Computed values

According to HSE06@PBE, a 2D form of Bi4SeS5 in #6 (2L) (remark: doubtful) has an electron affinity of 4.93 eV. At the HSE06@PBE level, the (100) surface of GaAl2P2As in Imm2 (11.7 Å film) shows an electron affinity of 4.08 eV.